First-principles data

* zinc-blende GaAs (space group F-43m), P on As's site, neutral: HSE06 direction-independent on-site spring constant k of phosphorus 12.2 eV/Å²
* 4H-SiC (space group P63mc), interstitial P, 4H polytype, charge +1: r2SCAN smallest eigenvalue of the on-site force-constant matrix of P 17.7 eV/Å², on-site force constant of P along the intermediate principal axis 28.2 eV/Å², largest eigenvalue of the on-site force-constant matrix of P 42.5 eV/Å²
* zinc-blende Ge0.5Si0.5 (space group F-43m, #216), P_i, ordered cell, defect charge +1: HSE06 (remark: from a small supercell, whose images affect the defect strongly; rough, as an atom is too loosely held to be harmonic) smallest eigenvalue of the on-site force-constant matrix of P 5.2 eV/Å², on-site force constant of P along the intermediate principal axis 7.0 eV/Å², largest eigenvalue of the on-site force-constant matrix of P 7.0 eV/Å²
* wurtzite AlN (space group P63mc), P on N's site, charge +1, 1 unpaired electron: HSE06 smallest eigenvalue of the on-site force-constant matrix of P 12.8 eV/Å², on-site force constant of P along the intermediate principal axis 19.8 eV/Å², largest eigenvalue of the on-site force-constant matrix of P 19.8 eV/Å²
* alpha-Al2O3 (space group R-3c), P on O's site, charge -1: r2SCAN smallest eigenvalue of the on-site force-constant matrix of P 13.8 eV/Å², on-site force constant of P along the intermediate principal axis 34.4 eV/Å², largest eigenvalue of the on-site force-constant matrix of P 47.2 eV/Å²
* BN (space group F-43m, #216), P_i, charge state +3: HSE06 (remark: from a small supercell, whose images affect the defect strongly) smallest eigenvalue of the on-site force-constant matrix of P 44.2 eV/Å², on-site force constant of P along the intermediate principal axis 55.5 eV/Å², largest eigenvalue of the on-site force-constant matrix of P 55.5 eV/Å²
* wurtzite ZnO (space group P63mc), P on O's site, neutral, 1 unpaired electron: PBEsol (remark: sensitive to a small gap between the defect's levels) smallest eigenvalue of the on-site force-constant matrix of P 11.0 eV/Å², on-site force constant of P along the intermediate principal axis 12.6 eV/Å², largest eigenvalue of the on-site force-constant matrix of P 12.9 eV/Å²
* B1 MgO, P_Mg, charge state +1: PBEsol smallest eigenvalue of the on-site force-constant matrix of P 18.8 eV/Å², on-site force constant of P along the intermediate principal axis 18.8 eV/Å², largest eigenvalue of the on-site force-constant matrix of P 20.9 eV/Å²
* m-HfO2, P_O, P relaxed away from the three-coordinate oxygen site, resembling a vacancy–interstitial complex, +5 charge state: r2SCAN smallest eigenvalue of the on-site force-constant matrix of P 35.7 eV/Å², on-site force constant of P along the intermediate principal axis 39.5 eV/Å², largest eigenvalue of the on-site force-constant matrix of P 48.6 eV/Å²
* cubic BAs (space group F-43m, #216), P_B, charge state +2: HSE06 (remark: from a small supercell, whose images affect the defect strongly) direction-independent on-site spring constant k of phosphorus 18.8 eV/Å²
* zinc-blende GaSb, P_Ga, charge-neutral: PBEsol (remark: rough, as its electronic state depends on the k-points; the host's gap nearly or wholly closes in this functional; the force constants are rough) smallest eigenvalue of the on-site force-constant matrix of P 6.2 eV/Å², on-site force constant of P along the intermediate principal axis 6.2 eV/Å², largest eigenvalue of the on-site force-constant matrix of P 7.3 eV/Å²
* beta-Si3N4 (space group P6_3/m, #176), P_N, N Wyckoff site 6h, neutral charge state, P displaced from the site on relaxation: PBEsol (remark: its small supercell probably lowers the symmetry) smallest eigenvalue of the on-site force-constant matrix of P 8.7 eV/Å², on-site force constant of P along the intermediate principal axis 23.5 eV/Å², largest eigenvalue of the on-site force-constant matrix of P 33.4 eV/Å²
* wurtzite BeO (space group P63mc), P on O's site, charge -1: PBEsol smallest eigenvalue of the on-site force-constant matrix of P 27.6 eV/Å², on-site force constant of P along the intermediate principal axis 27.8 eV/Å², largest eigenvalue of the on-site force-constant matrix of P 27.8 eV/Å²
* ZnInGaO4 (space group R3m), P on Zn's site, ordered model, charge +3: r2SCAN smallest eigenvalue of the on-site force-constant matrix of P 48.3 eV/Å², on-site force constant of P along the intermediate principal axis 58.6 eV/Å², largest eigenvalue of the on-site force-constant matrix of P 58.6 eV/Å²
* cubic InAs (space group F-43m, #216), P_As, charge-neutral: PBEsol (remark: the host's gap nearly or wholly closes in this functional) direction-independent on-site spring constant k of phosphorus 9.3 eV/Å²
* rutile GeO2 (space group P42/mnm), P on Ge's site, charge +1: HSE06 smallest eigenvalue of the on-site force-constant matrix of P 22.4 eV/Å², on-site force constant of P along the intermediate principal axis 33.2 eV/Å², largest eigenvalue of the on-site force-constant matrix of P 41.8 eV/Å²